compound, method, result
ligand redistribution TaH2(CH3O)3(g) + SiH4(g) → TaH3(CH3O)2(g) + SiH3OCH3(g), ωB97X-D3(BJ), Ta-H bond length in the first product (bond formed by the reaction) 1.77 Å; Mayer bond order of the first product's new tantalum–hydrogen bond 0.97; Hirshfeld stockholder charge on the first product's tantalum atom 0.59 e; new Si–O bond length in the second product 1.65 Å; Mayer bond index for the Si-O bond formed in the second product 1.13; charge on the silicon centre in the second product by Hirshfeld partitioning 0.38 e
gas-phase reaction TaH2(CH3O)3 + H2 → TaH3(CH3O)2 + CH3OH, ωB97X-D3(BJ), Ta-H bond length in the first product (bond formed by the reaction) 1.77 Å; Mayer bond order of the first product's new tantalum–hydrogen bond 0.97; Hirshfeld stockholder charge on the first product's tantalum atom 0.59 e; new H–O bond length in the second product 0.96 Å; Mayer bond index for the H-O bond formed in the second product 0.98
gas-phase silylation TaH3Cp2 + Si2H6 → TaH2(SiH3)Cp2 + SiH4, ωB97X-D3(BJ), "Ta–H bond distance (reacting bond, first reactant) 1.77 Å; Mayer bond order of the first reactant's reacting tantalum–hydrogen bond 0.92; Hirshfeld partial charge on the Ta atom of the first reactant 0.25 e; r_Si–Si (reacting bond, reactant 2) 2.33 Å; second-reactant Si–Si Mayer bond order for the bond that reacts 0.95; net atomic charge of the reacting Si in reactant 2 by Hirshfeld partitioning 0.2 e"